Calculations on an In atom (bonded to 6 O; 3.92 Å from the defect) at interstitial H (charge -1; as H on metal; nearest metals Ga at 1.5 Å, Ga at 1.7 Å, Ga at 2.9 Å, In at 3.0 Å and In at 3.3 Å) in a-InGaO (In:Ga = 1:1) with r2SCAN (remark: such values missed their lab check, which had only other elements; a learned potential made the glass; usually not the lowest form at this charge) yield a ¹¹⁵In quadrupole coupling C_Q (eQV_zz/h) of 155 MHz and an electric field gradient asymmetry parameter of 0.32.

With LAK on r²SCAN geometries, we obtain for an In atom (neighbours O at 2.08, 2.14, 2.20, 2.28 and 2.30 Å; H at 1.91 Å; nearest metal Zn at 2.99 Å; 1.91 Å from the defect) at interstitial H (charge -1; as H on metal; nearest metals In at 1.9 Å, In at 2.0 Å, Zn at 2.9 Å, In at 3.1 Å and In at 3.1 Å) in a-InZnO (In:Zn = 2:1) (remark: such values missed their lab check, which had only other elements; a learned potential made the glass; usually not the lowest form at this charge) a ¹¹⁵In quadrupole coupling C_Q (eQV_zz/h) of 220 MHz and an electric field gradient asymmetry parameter of 0.60.

With LAK on r²SCAN geometries, we obtain for an In atom (bonded to 6 O; to 5 O without the defect; 3.41 Å from the defect) at an O vacancy holding one H (charge -1; as H on metal; the missing O was bonded to 1 In and 2 Ga; nearest metals Ga at 1.8 Å, In at 2.4 Å, Ga at 2.8 Å, In at 3.4 Å and Ga at 3.5 Å) in a-InGaZnO (In:Ga:Zn = 3:2:1) (remark: such values missed their lab check, which had only other elements; a learned potential made the glass; it may ionize in a larger cell; metals trap two of the electrons, and in HSE06 such forms are almost never as stable as charge +1) a ¹¹⁵In quadrupole coupling C_Q (eQV_zz/h) of -237 MHz.

With LAK on r²SCAN geometries, we obtain for an In atom (bonded to 5 O; 2.86 Å from the defect) at interstitial H (charge +1; as a hydroxyl; nearest metals In at 2.6 Å, Ga at 2.6 Å, Ga at 2.7 Å, In at 2.9 Å and In at 2.9 Å) in a-InGaO (In:Ga = 3:1) (remark: such values missed their lab check, which had only other elements; a learned potential made the glass) a ¹¹⁵In quadrupole coupling C_Q (eQV_zz/h) of 147 MHz.

Calculations on an In atom (neighbours O at 2.04, 2.11, 2.23 and 2.25 Å; H at 1.89 Å; nearest metal In at 3.08 Å; 1.89 Å from the defect) at interstitial H (charge -1; as H on metal; nearest metals In at 1.9 Å, In at 2.0 Å, In at 2.9 Å, Zn at 3.1 Å and Zn at 3.4 Å) in a-InZnO (In:Zn = 5:1) with r2SCAN (remark: such values missed their lab check, which had only other elements; a learned potential made the glass; usually not the lowest form at this charge) yield a ¹¹⁵In quadrupole coupling C_Q (eQV_zz/h) of 281 MHz and an electric field gradient asymmetry parameter of 0.53.

With r2SCAN, we obtain for an In atom (bonded to 5 O; 3.24 Å from the defect) at interstitial H (charge +1; as a hydroxyl; nearest metals Ga at 2.3 Å, Ga at 2.6 Å, In at 2.7 Å, Zn at 3.2 Å and In at 3.2 Å) in amorphous In-Ga-Zn oxide (In:Ga:Zn = 4:1:1) (remark: such values missed their lab check, which had only other elements; a learned potential made the glass) a ¹¹⁵In quadrupole coupling C_Q (eQV_zz/h) of 114 MHz and an electric field gradient asymmetry parameter of 0.74.

Calculations on an In atom (bonded to 6 O; 3.80 Å from the defect) at an O vacancy (charge 0; the missing O was bonded to 2 In and 2 Zn; nearest metals In at 1.7 Å, In at 2.0 Å, Zn at 2.1 Å, Zn at 2.5 Å and In at 3.6 Å) in amorphous In-Zn oxide (In:Zn = 1:1) with r2SCAN (remark: such values missed their lab check, which had only other elements; a learned potential made the glass) yield a ¹¹⁵In quadrupole coupling C_Q (eQV_zz/h) of -190 MHz and an electric field gradient asymmetry parameter of 0.77.

With HSE06 on r²SCAN geometries, we obtain for an In atom (bonded to 7 O; to 6 O without the defect; 2.71 Å from the defect) at an O vacancy holding two H (charge +2; as one H on metal and a hydroxyl; the missing O was bonded to 2 In and 2 Ga; nearest metals Ga at 1.9 Å, In at 2.2 Å, In at 2.3 Å, Ga at 3.3 Å and Ga at 3.5 Å) in a-InGaO (In:Ga = 2:1) (remark: such values missed their lab check, which had only other elements; a learned potential made the glass) a ¹¹⁵In quadrupole coupling C_Q (eQV_zz/h) of 168 MHz.

With r2SCAN, we obtain for an In atom (neighbours O at 2.07, 2.09, 2.10, 2.11 and 2.33 Å; nearest metal Ga at 2.99 Å; 2.66 Å from the defect) at interstitial H (charge +1; as a hydroxyl; nearest metals Ga at 2.3 Å, In at 2.4 Å, Ga at 2.5 Å, In at 2.7 Å and Ga at 2.8 Å) in a-InGaO (In:Ga = 1:5) (remark: such values missed their lab check, which had only other elements; a learned potential made the glass) a ¹¹⁵In quadrupole coupling C_Q (eQV_zz/h) of 221 MHz and an electric field gradient asymmetry parameter of 0.31.

With r2SCAN, we obtain for an In atom (bonded to 6 O; 3.47 Å from the defect) at an O vacancy holding one H (charge +1; as H on metal; the missing O was bonded to 4 In; nearest metals In at 2.0 Å, In at 2.1 Å, In at 2.2 Å, In at 2.9 Å and In at 3.5 Å) in amorphous In2O3 (remark: such values missed their lab check, which had only other elements; a learned potential made the glass) a ¹¹⁵In quadrupole coupling C_Q (eQV_zz/h) of 316 MHz and an electric field gradient asymmetry parameter of 0.12.

With HSE06 on r²SCAN geometries, we obtain for an In atom (bonded to 6 O at 2.11 to 2.25 Å) in amorphous In-Ga-Zn oxide (In:Ga:Zn = 3:1:1) (defect-free, quenched sample 8) (remark: such values missed their lab check, which had only other elements; a learned potential made the glass) a ¹¹⁵In quadrupole coupling C_Q (eQV_zz/h) of -128 MHz.

Calculations on an In atom (bonded to 6 O; 2.84 Å from the defect) at an O vacancy holding two H (charge 0; as two H on metals; the missing O was bonded to 1 In and 3 Zn; nearest metals Zn at 1.8 Å, In at 1.8 Å, Zn at 2.2 Å, Zn at 2.7 Å and In at 3.2 Å) in a-InZnO (In:Zn = 1:2) with HSE06 on r²SCAN geometries (remark: such values missed their lab check, which had only other elements; a learned potential made the glass) yield a ¹¹⁵In quadrupole coupling C_Q (eQV_zz/h) of 245 MHz.

With HSE06 on r²SCAN geometries, we obtain for an In atom (bonded to 6 O at 2.10 to 2.34 Å) in a-InGaZnO (In:Ga:Zn = 10:1:1) (defect-free, quenched sample 7) (remark: such values missed their lab check, which had only other elements; a learned potential made the glass) a ¹¹⁵In quadrupole coupling C_Q (eQV_zz/h) of 135 MHz.

With HSE06 on r²SCAN geometries, we obtain for an In atom (bonded to 6 O; 3.37 Å from the defect) at interstitial H (charge -1; as H on metal; nearest metals Zn at 1.6 Å, In at 1.9 Å, Zn at 2.4 Å, Zn at 2.5 Å and Ga at 2.9 Å) in a-InGaZnO (In:Ga:Zn = 2:1:3) (remark: such values missed their lab check, which had only other elements; a learned potential made the glass; usually not the lowest form at this charge; the sign means little, as η is near 1) a ¹¹⁵In quadrupole coupling C_Q (eQV_zz/h) of 178 MHz.

With r2SCAN, we obtain for an In atom (bonded to 5 O at 2.07 to 2.33 Å) in a-InGaZnO (In:Ga:Zn = 2:3:1) (defect-free, quenched sample 7) (remark: such values missed their lab check, which had only other elements; a learned potential made the glass; the sign means little, as η is near 1) a ¹¹⁵In quadrupole coupling C_Q (eQV_zz/h) of 206 MHz and an electric field gradient asymmetry parameter of 0.97.

Calculations on an In atom (bonded to 5 O at 2.06 to 2.43 Å) in amorphous In-Ga-Zn oxide (In:Ga:Zn = 5:1:6) (defect-free, quenched sample 7) with HSE06 on r²SCAN geometries (remark: such values missed their lab check, which had only other elements; a learned potential made the glass) yield a ¹¹⁵In quadrupole coupling C_Q (eQV_zz/h) of 80 MHz.

With HSE06 on r²SCAN geometries, we obtain for an In atom (with a share of the trapped electrons; neighbours O at 2.14, 2.20, 2.23 and 2.23 Å; nearest metal Zn at 2.58 Å; 1.97 Å from the defect) at an O vacancy with one H 3.0 Å away (charge -1; as H on metal; the missing O was bonded to 1 In, 1 Ga and 1 Zn; the metals nearest to the vacant site are Zn at 1.6 Å, In at 2.0 Å, Ga at 2.5 Å, Zn at 3.1 Å and Zn at 3.5 Å) in InGaZnO4 quenched into the amorphous state at 270 K ps⁻¹ (remark: such values missed their lab check, which had only other elements; a learned potential made the glass; it may ionize in a larger cell; metals trap two of the electrons, and in HSE06 such forms are almost never as stable as charge +1; includes a lasting rearrangement of the glass) a ¹¹⁵In quadrupole coupling C_Q (eQV_zz/h) of 387 MHz and an electric field gradient asymmetry parameter of 0.62.

Calculations on an In atom (with a share of the trapped electrons; neighbours O at 2.07, 2.19 and 2.20 Å; nearest metal Ga at 2.54 Å; 2.72 Å from the defect) at interstitial H (charge -1; as a hydroxyl; nearest metals Ga at 2.4 Å, Ga at 2.7 Å, Ga at 2.7 Å, In at 2.7 Å and In at 2.8 Å) in a-InGaZnO (In:Ga:Zn = 1:3:2) with HSE06 on r²SCAN geometries (remark: such values missed their lab check, which had only other elements; a learned potential made the glass; metals trap two of the electrons, and in HSE06 such forms are almost never as stable as charge +1) yield a ¹¹⁵In quadrupole coupling C_Q (eQV_zz/h) of -481 MHz and an electric field gradient asymmetry parameter of 0.05.